DFT results

- rhombohedral scandium zirconium carbide (Sc2ZrC2) in R-3m, No. 166: r2SCAN EFG tensor eigenvalue V_zz for Sc 0.67 ×10²¹ V/m², asymmetry parameter of the electric field gradient at Sc 0.00, absolute value of eQV_zz/h at the scandium nucleus 3.56 MHz, highest-frequency Sc NQR line 0.763 MHz, EFG tensor eigenvalue V_zz for Zr -1.59 ×10²¹ V/m², asymmetry parameter of the electric field gradient at Zr 0.00
- monoclinic Tl2AgICl6 in C2/m, No. 12: r2SCAN+rVV10 EFG tensor eigenvalue V_zz for Tl 14.3 ×10²¹ V/m², asymmetry parameter of the electric field gradient at Tl 0.70, EFG tensor eigenvalue V_zz for Ag -12.4 ×10²¹ V/m², asymmetry parameter of the electric field gradient at Ag 0.16, EFG tensor eigenvalue V_zz for I -168 ×10²¹ V/m², asymmetry parameter of the electric field gradient at I 0.07